DFT results

According to r²SCAN+U, the indium vanadium oxide In2VO5 [Pna2_1, orthorhombic] (remark: the magnetic order is undecided) has a net magnetization of 0.12 Bohr magnetons per atom.
At the DFT-r2SCAN level, Cu3InO6 [P-3m1] shows a crystallographic density D_x of 5.79 g/cm³ and an E_coh per atom of 3.94 eV/atom.
According to r²SCAN+rVV10, CuRu2OI6 [C2/m] has a net magnetization of 0.02 Bohr magnetons per atom.
At the DFT-r2SCAN level, the Ti-Cr-Sn compound TiCrSn4 [F222, orthorhombic] shows a net magnetization of 0.00 Bohr magnetons per atom.
At the DFT-r2SCAN level, monoclinic GaAlO3 shows an average volume per atom of 10.0 Å3/atom.
At the r²SCAN+rVV10 level, the lanthanum nickel tin sulfide La2NiSnS6 [P-3m1, trigonal] shows a crystallographic density D_x of 4.54 g/cm³, a decomposition energy (negative if stable) of 358 meV per atom, an E_coh per atom of 4.73 eV/atom and a total DOS at the Fermi energy of 0.28 per eV per atom.
According to DFT-r2SCAN, pre-perovskite PbTiO3 has a crystallographic density D_x of 6.84 g/cm³, a decomposition energy (negative if stable) of 5 meV per atom and an E_coh per atom of 5.74 eV/atom. In the lab, PbTiO3 (macedonite, tetragonal, P4mm) shows a density of 7.82 g/cm³ (natural mineral).
At the r²SCAN+rVV10 level, the silver beryllium tin sulfide Ag2Be2SnS5 [Cc, monoclinic] shows a crystallographic density D_x of 4.39 g/cm³, a decomposition energy (negative if stable) of 79 meV per atom and an E_coh per atom of 3.91 eV/atom.